Simulation summary

InLa₃, (111)-oriented film, thickness ≈ 9 Å, Mg substituted for the outermost In / PBE / work function 3.00 eV
Co₃PdSi₄ (space group R3), aluminum substitutional on cobalt, site fraction 1/12 / PBEsol / substitution energy E_sub 2.48 eV
Al₄As₅Ga (space group Imm2) / PET-OMat-S (machine-learned potential) / enthalpy of formation -0.45 eV/atom
HfSeTe (space group P3m1), free-standing 2D crystal, 2-layer stack / r²SCAN / work function 4.81 eV